elementary step CH3CH2CH2CH2* + * → CH3CH2CH2CH* + H* on Ir(100)
functional: rev-vdW-DF2
C-H bond length in the transition state (breaking bond): 1.52 Å
magnitude of the imaginary frequency at the transition state in the rigid-slab approximation: 684 cm-1
net Bader charge of the adsorbate at the transition state: -0.08 e
ΔE_ZPE‡ for the forward reaction: -0.08 eV

reaction Rh(EtCp)(chd)* → Rh(cyclo[C(CHCH3)CHCHCHCH])(chd)* + H* on Rh(111) precovered with 1.3 (EtCp) per nm², 1.57 nm² cell, chd: 1,3-cyclohexadiene
functional: rev-vdW-DF2
C-H bond length in the transition state (breaking bond): 1.44 Å
magnitude of the imaginary frequency at the transition state in the rigid-slab approximation: 835 cm-1
net Bader charge of the adsorbate at the transition state: 0.00 e
ΔE_ZPE‡ for the forward reaction: -0.17 eV

elementary reaction Mo(C6H6)2(ads) → Mo(cyclo[CCHCHCHCHCH])(C6H6)(ads) + H(ads) on Mo(321) bearing 1.2 pre-adsorbed C6H6 per nm², 1.67 nm² cell
functional: rev-vdW-DF2
remark: DFT didn't follow the whole path
C-H bond length in the transition state (breaking bond): 1.50 Å
magnitude of the imaginary frequency at the transition state in the rigid-slab approximation: 975 cm-1
net Bader charge of the adsorbate at the transition state: -2.48 e
ΔE_ZPE‡ for the forward reaction: -0.16 eV